Calculated properties

r²SCAN predicts that BaLaCu2Si2 (barium lanthanum copper silicide) (space group P-3m1) has a field gradient Vzz (Ba) of -15.4 ×10²¹ V/m², a field gradient's asymmetry (Ba) of 0.00, a quadrupole coupling size (Ba) of 87.9 MHz, a highest NQR line (Ba) of 44.0 MHz, a field gradient Vzz (La) of -3.95 ×10²¹ V/m² and a field gradient's asymmetry (La) of 0.00.